First-principles data

one F atom on free-standing monolayer 1H-MoS2 with two S vacancies, one in each face and as close as they can be, where it lands; r2SCAN+rVV10; guest harmonic frequency ω (highest mode, sheet held rigid) 396 cm⁻¹; frozen-sheet ν̃_harm of the 2nd highest guest mode 342 cm⁻¹; harmonic frequency of the adsorbate's 3rd highest mode (substrate held fixed) 318 cm⁻¹
one Cl atom on free-standing pristine monolayer 1H-WSe2, at the transition state for passing through; r2SCAN+rVV10 (remark: bonds of the sheet break open; new bonds form within the sheet); guest harmonic frequency ω (highest mode, sheet held rigid) 332 cm⁻¹; frozen-sheet ν̃_harm of the 2nd highest guest mode 238 cm⁻¹
one F atom on free-standing monolayer 1H-WSe2 with one Se vacancy in the upper face, where it lands from above; r2SCAN+rVV10; guest harmonic frequency ω (highest mode, sheet held rigid) 372 cm⁻¹; frozen-sheet ν̃_harm of the 2nd highest guest mode 314 cm⁻¹; harmonic frequency of the adsorbate's 3rd highest mode (substrate held fixed) 247 cm⁻¹
one Br atom on free-standing graphene with an N-substituted divacancy (4 rim atoms replaced), as landed; r2SCAN+rVV10 (remark: within the noise); guest harmonic frequency ω (highest mode, sheet held rigid) 83 cm⁻¹; frozen-sheet ν̃_harm of the 2nd highest guest mode 53 cm⁻¹; harmonic frequency of the adsorbate's 3rd highest mode (substrate held fixed) 43 cm⁻¹